Calculated properties

DFT-r2SCAN gives Zr₆ZnTl in Pm-3 a ρ of 7.85 g/cm^3, an energy above the lowest-energy combination of other phases of 18 meV atom⁻¹, an atomisation energy per atom of 4.86 eV/atom and a density of states at the Fermi level of 0.34 per eV per atom. r2SCAN+rVV10 predicts that Pm-3m Ca3BiN(110) on Pbcm TlF(100) has a W_sep of 0.433 J m-2, a shortest nearest-neighbor distance across the interface of 2.21 Å and an interface dipole of -0.247 eV.